formula & symmetry & system & functional & result \\
\hline
Ti$_6$MnCu$_4$Cd$_2$ (001) & I4/mmm, #139 & slab: large & r2SCAN & r2SCAN-calculated hydrogen adsorption energy ΔE_H 0.44 eV \\
Ni$_3$Zn$_2$B (110) & P4$_1$32, #213 & slab: large & r2SCAN & r2SCAN-calculated hydrogen adsorption energy ΔE_H -0.63 eV \\
Ni$_3$Ge$_2$Si (100) & P2$_1$/c, #14 & slab: large & r2SCAN & r2SCAN-calculated hydrogen adsorption energy ΔE_H -0.19 eV; r2SCAN-calculated oxygen adsorption energy ΔE_O 0.70 eV; r2SCAN adsorption energy of H relative to that of O -0.89 eV \\
Ni$_2$Ga$_2$Ge & P$\bar{3}$m1, #164 & slab: large & r2SCAN & r2SCAN-calculated hydrogen adsorption energy ΔE_H -0.16 eV; ΔE$_{ads}$(CO) at the r²SCAN level -1.18 eV; E$_{ads}$(H) − E$_{ads}$(CO) (r²SCAN) 1.02 eV \\